First-principles data

compound	symmetry	system	theory	calculated smallest direct gap [eV]
tetragonal K2NaInF6	I4/m	using the Rb2NaInF6 cell parameters	DFT-HSE06	7.507
tetragonal Al3PAs2	I-4m2	P = 3 GPa	PBEsol+D3(BJ)	1.633